First-principles data

trigonal Ti2Te3 (#163), -0.8% strain applied along the [0001] axis by r2SCAN -> unit-cell edge length a 6.812 Å, c-axis lattice parameter 12.57 Å, density 6.291 g cm⁻³, nearest-neighbor distance averaged over all atoms 2.779 Å, distance from titanium to the closest atom in its first coordination shell 2.777 Å, distance from titanium to the furthest atom in its first coordination sphere 3.020 Å
orthorhombic In2Al2N3P (#25), -1.5% strain applied along the [100] axis by LDA -> average volume per atom 14.5 Å³/atom
Pb3Si (P-4m2) by PBEsol -> N(E) within ~0.2 eV of EF 0.270 states/eV per atom, mean Fermi velocity ⟨vF⟩ 6.258 10⁵ m/s, modulus of rigidity (Hill average) 9.09 GPa, polycrystalline Young's modulus (Hill) 25.23 GPa, C11 51.94 GPa, C12 27.34 GPa
trigonal Hg3Zn5S8 (#156) by PET-OMat-S (machine-learned potential) -> formation energy from the elements -0.52 eV per atom
rhombohedral InF3 (#167), at 8 gigapascals by r2SCAN -> ΔV/V0 -14.54 %
CsZnCl3 (R-3m) by SevenNet-0 (machine-learned potential) -> formation energy from the elements -1.56 eV per atom
monoclinic Zr3CN2 (#12) by LDA -> N(E) within ~0.4 eV of EF 0.283 states/eV per atom
orthorhombic WMo2N3 (#36), at 7.5 gigapascals by optB88-vdW -> N(E) within ~0.4 eV of EF 0.462 states/eV per atom
AlB2P3 (R32) by PBE -> N(E) within ~0.4 eV of EF 0.313 states/eV per atom
1T-TiTe2, +3% equibiaxial strain in (0001) by PBE+D3(BJ) -> min. optical phonon freq. at Γ (imag. as negative) 100.7 cm^-1
tetragonal SnPb2Ge3 (#119), +0.75% equibiaxial strain in (001) by PBE -> unit-cell edge length a 4.531 Å, c-axis lattice parameter 19.00 Å, density 6.393 g cm⁻³, nearest-neighbor distance averaged over all atoms 2.754 Å, distance from lead to the closest atom in its first coordination shell 2.782 Å, distance from lead to the furthest atom in its first coordination sphere 2.786 Å
hexagonal ZrMoN2 (#187) by r2SCAN -> formation energy from the elements -1.08 eV per atom
trigonal TiAsCl (#156), (0001)-plane biaxial strain: +1%, cell clamped out of plane by GW (G0W0@PBEsol) -> calculated direct band gap 1.344 eV
monoclinic TaNbC2 (#12) by PBE -> average of the 6 shortest interatomic distances from the C site 2.241 Å
hexagonal Hf3Sb2S3 (#189) by MACE-MPA-0 (machine-learned potential) -> modulus of rigidity (Hill average) 35.54 GPa, polycrystalline Young's modulus (Hill) 91.70 GPa, C11 141.9 GPa, C12 62.43 GPa, C13 40.34 GPa, C33 101.1 GPa
tetragonal ZrTaC2 (#123), +1.6% equibiaxial strain in (001) by PBE -> unit-cell edge length a 3.297 Å, c-axis lattice parameter 4.536 Å, density 9.979 g cm⁻³, nearest-neighbor distance averaged over all atoms 2.268 Å, distance from tantalum to the closest atom in its first coordination shell 2.268 Å, distance from tantalum to the furthest atom in its first coordination sphere 2.331 Å